First-principles data

## Cl47 Gd1 Pb7 Se1 Th8 [P1]
r2SCAN+rVV10 results
shear modulus G: 12 GPa
Young's modulus: 31 GPa

## Pt3 Sc3 Zr2 [P6_3/mcm]
r²SCAN results
density: 9.51 g/cm3
formation energy with respect to competing phases: 55 meV per atom
E_coh per atom: 6.07 eV per atom
DOS at the Fermi level: 1.04 per eV per atom

## Ti2C [Fd-3m]
r²SCAN results
shear modulus G: 79.6 GPa
Young's modulus: 203 GPa

## ordered BeGeAs1.5P0.5 [C2]
HSE06 results
computed smallest direct band-gap energy E_g,dir: 1.71 eV
computed energy gap including spin-orbit interaction: 1.24 eV

## P4 Si2 W1 [P6_3/mmc]
r2SCAN+rVV10 results
volume: 18.6 Å^3/atom

## Au4Al3 [I4/mmm]
r²SCAN results
density: 12.56 g/cm3
formation energy with respect to competing phases: 95 meV per atom
E_coh per atom: 3.78 eV per atom
DOS at the Fermi level: 0.26 per eV per atom

## In4 S3 [Pnnm]
HSE06 results
computed band-gap energy: 1.02 eV

## F1 H1 Mg9 O11 Zn2 [P2_1/m]
HSE06 results
computed band-gap energy: 5.23 eV

## C9 Cs1 Ga1 Te2 [P2/m], (010) facet
r2SCAN+rVV10 results
specific surface energy: 0.08 J/m^2

## Nb7Ru6B8 [P6/m], neutral Nb vacancy
r²SCAN results
net moment change per monovacancy (ΔM_vac): 0.00 μB

## Be11 Ga2 Mg5 Te18 [P1]
HSEsol results
volume: 25.5 Å^3/atom

## Se3 Th1 Zn1 [Cmcm]
r²SCAN results
density: 7.47 g/cm3
formation energy with respect to competing phases: 102 meV per atom
E_coh per atom: 4.46 eV per atom